Task: estimate the DFT-r2SCAN result for TiN (titanium nitride) (Fm-3m) ((110)[1-10] shear test under a steady hydrostatic tensile preload of 2 GPa, otherwise free to deform, stress and strain zeroed after preloading).
Answer: lowest Christoffel eigenvalue ρv² over all propagation directions at 10.5% shear strain 126.7 GPa

Q: What does DFT-r2SCAN give for ZnO (zinc oxide) (P63mc) (wurtzite, (10-10)[0001] shear, all other stress components relaxed) (remark: past the first instability in r2SCAN)?
A: The lowest Christoffel eigenvalue ρv² over all propagation directions at 31.5% shear strain is -3.9 GPa.

Task: estimate the DFT-r2SCAN result for Pt (platinum) (Fm-3m) (under (001)[100] shear, all other stress components relaxed) (remark: a lower, probably false magnetic state was set aside).
Answer: lowest Christoffel eigenvalue ρv² over all propagation directions at 4.4% shear strain 4.3 GPa

Q: What does DFT-r2SCAN give for Si3N4 (silicon nitride) (P63/m) (structure type β-Si3N4, tensile axis ∥ [10-10], other σij = 0)?
A: The ρv² of the slowest elastic wave at 20% elongation is 57.1 GPa.

Q: What does DFT-r2SCAN give for Rh (Fm-3m) (in biaxial tension in (111), equal strains in the plane, free along its normal) (remark: run without spin, though a magnetic state lies lower at the highest stress; past the first instability in r2SCAN)?
A: The effective elastic constant of the slowest sound wave at a biaxial strain of 10% is 23.8 GPa and the effective elastic constant of the slowest sound wave at a biaxial strain of 12% is 6.1 GPa.

Q: What does DFT-r2SCAN give for InP (F-43m) (under a constant hydrostatic pressure of 4 GPa, in shear on (111) along [11-2], other stresses relaxed, stress and strain counted from the hydrostatic state)?
A: The lowest Christoffel eigenvalue ρv² over all propagation directions at 28% shear strain is 5.3 GPa.

Task: estimate the DFT-r2SCAN result for MoSi2 (molybdenum disilicide) (I4/mmm) (C11b phase, tensile loading in the [100] direction with the other stresses relaxed, hydrostatic pressure fixed at 4 GPa, stress and strain measured from the hydrostatically loaded state).
Answer: ρv² of the slowest elastic wave at 10% elongation 118.2 GPa and ρv² of the slowest elastic wave at 12.5% elongation 98.0 GPa

Task: estimate the DFT-r2SCAN result for Ge (germanium) (Fd-3m) (uniaxial deformation normal to the (111) planes, Poisson effect suppressed).
Answer: ρv² of the slowest elastic wave at 15% elongation 19.6 GPa

Task: estimate the DFT-r2SCAN result for TaN (tantalum nitride) (P-6m2) (WC-type phase, stretched in the [2-1-10] direction under uniaxial stress conditions).
Answer: ρv² of the slowest elastic wave at 20% elongation 51.1 GPa

Task: estimate the DFT-r2SCAN result for Ta (tantalum) (Im-3m) (uniaxial deformation normal to the (111) planes, Poisson effect suppressed) (remark: past the first instability in r2SCAN).
Answer: ρv² of the slowest elastic wave at 27% elongation 12.3 GPa, ρv² of the slowest elastic wave at 30% elongation 9.5 GPa and ρv² of the slowest elastic wave at 33% elongation 6.3 GPa

Task: estimate the DFT-r2SCAN result for InSb (indium antimonide) (F-43m) (under uniaxial tension along [111], all other stress components relaxed).
Answer: ρv² of the slowest elastic wave at 15% elongation 8.5 GPa

Task: estimate the DFT-r2SCAN result for Ru (ruthenium) (P63/mmc) (uniaxial deformation normal to the (10-10) planes, Poisson effect suppressed).
Answer: ρv² of the slowest elastic wave at 9% elongation 100.2 GPa and ρv² of the slowest elastic wave at 12% elongation 73.2 GPa